DFT results

HI adsorbed on bare Ir(111) (coverage 0.98 per nm², intact) was studied in rev-vdW-DF2 (remark: at best metastable, as a reacted form is lower in r2SCAN+rVV10), where its shortest bond from adsorbate I to surface Ir equals 2.69 Å.